First-principles data

Task: estimate the r²SCAN+rVV10//rev-vdW-DF2 result for the reaction 2 WOCl4(g) → W(s) + WO2Cl2(g) + 3 Cl2(g) (remark: this method missed its lab check, putting depositions too far uphill).
Answer: electronic contribution to the reaction energy 7.63 eV, reaction free energy ΔG(T = 200 °C, pi = 1 bar for each gas) 6.26 eV, reaction free energy ΔG(T = 300 °C, pi = 1 bar for each gas) 5.99 eV and reaction free energy ΔG(T = 400 °C, pi = 1 bar for each gas) 5.73 eV